DFT results

A freestanding sheet of HfS2 (uniaxial strain of +3% in the sheet plane, transverse to the shortest primitive vector) was studied in GGA-PBEsol, where its ionization potential equals 6.3 eV.

A freestanding sheet of PtSe2 was studied in HSE, where its ionization potential equals 6.2 eV.

A freestanding sheet of GeBiSbTe4 (uniaxially strained by +1.5% along a shortest lattice vector) was studied in LDA (remark: doubtful), where its ionization potential equals 4.6 eV.

A freestanding sheet of SnSSe was studied in rSCAN (remark: doubtful), where its ionization potential equals 6.8 eV.

Within PBE+D3(BJ), a freestanding sheet of GeSSe (+1% in-plane biaxial strain) (remark: doubtful) is found to have an ionization potential of 6.0 eV.

A freestanding sheet of HfNBr was studied in GGA-PBE, where its ionization potential equals 6.3 eV.

Within LAK, a freestanding sheet of ordered SnS0.5Se0.5 is found to have an ionization potential of 4.2 eV.

A freestanding sheet of Sb2Se2Te (-3% in-plane biaxial strain) was studied in HSE06@PBE, where its ionization potential equals 5.4 eV.

Within GGA-PBEsol, a freestanding sheet of ZrSeS (in the unit cell of SnSeS) (remark: doubtful) is found to have an ionization potential of 6.1 eV.

Within HSE06@PBE, a freestanding sheet of ordered W0.5Mo0.5S2 is found to have an ionization potential of 6.0 eV.

A freestanding sheet of MoTe2 (-1% in-plane biaxial strain) was studied in GGA-PBE, where its ionization potential equals 4.8 eV.

Within GGA-PBEsol, a sheet of PtSSe is found to have an ionization potential of 5.9 eV.